First-principles data

1. Al₂GaYN₄ (space group Cm, No. 8): DFT-PBEsol (remark: without LO-TO splitting) highest zone-center phonon 719 cm⁻¹
2. Nb4ZnC2P (space group P-6m2): hybrid DFT (HSE06) theoretical band gap 0.0 eV
3. TaRhPt (space group Imm2): MS-PBEl formation energy -0.6 eV per atom
4. ZrFeRhGa (space group F-43m), +0.75% biaxial strain in the (001) plane: hybrid DFT (HSE06) (remark: doubtful) theoretical smallest direct gap 0.789 eV